Computed values

DFT (r2SCAN) predicts that In3PAsSb (space group Pm) (+1% biaxial strain in the (001) plane) has an energy relative to the unstrained structure of 2.057 meV/atom and an average of the two in-plane principal stresses (tension taken as positive) of 1.113 GPa.
PET-OMat-S+D3(BJ) (machine-learned potential) gives tetragonal trizinc diphosphide (ε_[001] = +1.2%, uniaxial) an energy relative to the unstrained structure of 0.579 meV/atom and a uniaxial stress (tension positive) of 0.863 GPa.
PET-OMat-S (machine-learned potential) predicts that intermetallic WAl₈ (space group I4/mmm, tetragonal) (under biaxial strain of +2% in the (001) plane) has an energy relative to the unstrained structure of 5.743 meV/atom and an average of the two in-plane principal stresses (tension taken as positive) of 2.741 GPa.
CHGNet 0.3.0+D3(BJ) (machine-learned potential) gives Sc₅CuSe₆S₂ (space group R3m, rhombohedral) (+1% (0001) biaxial strain, out-of-plane dimension fixed) an energy relative to the unstrained structure of 1.695 meV/atom and an average of the two in-plane principal stresses (tension taken as positive) of 1.227 GPa.
MACE-MPA-0 (machine-learned potential) predicts that Sc₄Mn₂Fe₂Si₃Ge (space group Pm, monoclinic) (under biaxial strain of +1.5% in the (010) plane) (remark: doubtful: it relaxed to a cell whose proportions differ from the given one's by over 8%) has an energy relative to the unstrained structure of 1.935 meV/atom and an average of the two in-plane principal stresses (tension taken as positive) of 1.264 GPa.
PET-OMat-S (machine-learned potential) predicts that the nickel aluminum silicide Ni₁₂AlSi₃ (space group P4/mmm, tetragonal) (ε_[001] = +1.5%, uniaxial) has an energy relative to the unstrained structure of 1.451 meV/atom and a uniaxial stress (tension positive) of 2.906 GPa.
CHGNet 0.3.0+D3(BJ) (machine-learned potential) predicts that ordered CdS₀.₇₅Se₀.₂₅ (space group Pm, monoclinic) (sheared by +4.5% between the [100] and [001] axes) has an energy relative to the unstrained structure of 0.931 meV/atom and a shear component of the stress tensor of 0.257 GPa.
MACE-MPA-0 (machine-learned potential) predicts that stannite copper manganese tin sulfide (ε_[001] = -0.5%, uniaxial) has an energy relative to the unstrained structure of 0.054 meV/atom and a uniaxial stress (tension positive) of -0.174 GPa.
DFT (r2SCAN) predicts that the lead tin selenide Pb₅SnSe₆ (space group P3̄m1, trigonal) (+3% (112̄0) biaxial strain, out-of-plane dimension fixed) (remark: doubtful: two programs disagree under PBEsol) has an energy relative to the unstrained structure of 18.29 meV/atom.
CHGNet 0.3.0 (machine-learned potential) predicts that intermetallic NbPt₃ (space group I4/mmm, tetragonal) (+2.4% (001) biaxial strain, out-of-plane dimension fixed) has an energy relative to the unstrained structure of 24.80 meV/atom and an average of the two in-plane principal stresses (tension taken as positive) of 9.920 GPa.
CHGNet 0.3.0 (machine-learned potential) predicts that the lithium chromium iron oxide Li₄CrFe₃O₈ (space group P2/m, monoclinic) (under biaxial strain of -1.6% in the (001) plane) has an energy relative to the unstrained structure of 3.744 meV/atom and an average of the two in-plane principal stresses (tension taken as positive) of -4.008 GPa.
r2SCAN+D3(BJ) predicts that BiSbP₂Te₆ (space group Cm, monoclinic) (under biaxial strain of -4.5% in the (100) plane) has an energy relative to the unstrained structure of 30.46 meV/atom, an average of the two in-plane principal stresses (tension taken as positive) of -3.635 GPa and a DOS within ~0.2 eV of EF of 0.031 states/eV per atom.
MACE-MPA-0 (machine-learned potential) gives plutonium(III) oxysulfide (Pu₂O₂S) (space group P3̄m1, trigonal) (ε = +2.4% along [0001], all other strain components zero) an energy relative to the unstrained structure of 6.162 meV/atom and a uniaxial stress (tension positive) of 4.714 GPa.
DFT (PBEsol) gives the potassium sodium tantalum oxide KNaTa₂O₆ (space group Amm2, orthorhombic) (+3% (100) biaxial strain, out-of-plane dimension fixed) an energy relative to the unstrained structure of 24.52 meV/atom and an average of the two in-plane principal stresses (tension taken as positive) of 9.063 GPa.
DFT (r2SCAN) predicts that orthorhombic dichromium boride (ε_[100] = +3%, uniaxial) has an energy relative to the unstrained structure of 12.60 meV/atom and a uniaxial stress (tension positive) of 14.46 GPa.
GFN1-xTB (tight binding) gives a two-dimensional (2D) nanosheet of TiSSe (uniaxial strain of +1% in the sheet plane, transverse to the shortest primitive vector) an energy relative to the unstrained structure of 0.341 meV/atom and a uniaxial stress (tension positive) of 0.379 N/m.
PET-OMAD-S (machine-learned potential) gives CaVCrB6 (space group Imm2) (+1.6% biaxial strain in the (001) plane, other dimensions held) an energy relative to the unstrained structure of 6.627 meV/atom and an average of the two in-plane principal stresses (tension taken as positive) of 6.936 GPa.
r2SCAN+D3(BJ) predicts that C8H6N2O2Te4 (space group P-1) (+3% biaxial strain in the (010) plane) has an energy relative to the unstrained structure of 1.708 meV/atom and an average of the two in-plane principal stresses (tension taken as positive) of 0.509 GPa.
r2SCAN+rVV10 gives LiAgAl2Sn2Se8 (space group Imm2) (+1% uniaxial strain along [001]) an energy relative to the unstrained structure of 0.274 meV/atom and a uniaxial stress (tension positive) of 0.387 GPa.
SevenNet-l3i5 (machine-learned potential) gives intermetallic Sr₂Ni₆Sn (space group C2/m, monoclinic) (ε_[100] = +1%, uniaxial) an energy relative to the unstrained structure of 0.277 meV/atom and a uniaxial stress (tension positive) of 0.497 GPa.
PET-MAD-S 1.6 (machine-learned potential) gives In3Ga3PSb5 (space group Pm) (+1.6% uniaxial strain along [001]) an energy relative to the unstrained structure of 1.981 meV/atom and a uniaxial stress (tension positive) of 1.309 GPa.
DFT (r2SCAN) gives platinic oxide (PtO₂) (space group Pa3̄, cubic) (under biaxial strain of +2.4% in the (111) plane) an energy relative to the unstrained structure of 18.38 meV/atom and an average of the two in-plane principal stresses (tension taken as positive) of 12.05 GPa.
PET-OMAD-S (machine-learned potential) predicts that Al₅GaP₅As (space group Pmm2, orthorhombic) (sheared by +2.25% between the [001] and [010] axes) has an energy relative to the unstrained structure of 1.736 meV/atom and a shear component of the stress tensor of 1.205 GPa.
DFT (r2SCAN) gives lanthanum orthotantalate (LaTaO₄) (space group Cmc2₁, orthorhombic) (ε_[100] = +1.5%, uniaxial) an energy relative to the unstrained structure of 2.992 meV/atom and a uniaxial stress (tension positive) of 4.758 GPa.
DFT (PBEsol) gives Zr₄N₂O₅ (space group I4cm, tetragonal) (under biaxial strain of +1% in the (110) plane) an energy relative to the unstrained structure of 2.843 meV/atom and an average of the two in-plane principal stresses (tension taken as positive) of 3.819 GPa.
DFT (PBEsol) gives Ti₄AlN₃ MAX phase (under biaxial strain of +1% in the (101̄0) plane) an energy relative to the unstrained structure of 2.895 meV/atom and an average of the two in-plane principal stresses (tension taken as positive) of 4.333 GPa.
rigid-ion Morse (force field) gives alpha-diiron trioxide (sheared by +1.12% between the [112̄0] and [0001] axes) an energy relative to the unstrained structure of 0.451 meV/atom and a shear component of the stress tensor of 1.356 GPa.
optB88-vdW gives tetra-auricupride (AuCu) (under biaxial strain of -4.5% in the (100) plane) (remark: doubtful) an energy relative to the unstrained structure of 12.97 meV/atom.
DFT (PBEsol) gives La2TiGeO7 (space group Cmc21) (+4.5% shear strain between [001] and [100]) an energy relative to the unstrained structure of 9.536 meV/atom and a shear component of the stress tensor of 5.529 GPa.
SCAN+rVV10 gives ordered HfTe₀.₂₅Se₀.₇₅ (space group C2, monoclinic) (under biaxial strain of +1.6% in the (010) plane) an energy relative to the unstrained structure of 7.425 meV/atom and an average of the two in-plane principal stresses (tension taken as positive) of 3.631 GPa.
PET-MAD-S 1.6 (machine-learned potential) predicts that the niobium vanadium nitride Nb₂VN₃ (space group R32, rhombohedral) (ε = +2.4% along [11̄00], all other strain components zero) has an energy relative to the unstrained structure of 9.481 meV/atom and a uniaxial stress (tension positive) of 12.30 GPa.
DFT (PBEsol) gives SnGe₅Se₁₂ (space group C2, monoclinic) (ε_[100] = +1%, uniaxial) an energy relative to the unstrained structure of 0.194 meV/atom and a uniaxial stress (tension positive) of 0.252 GPa.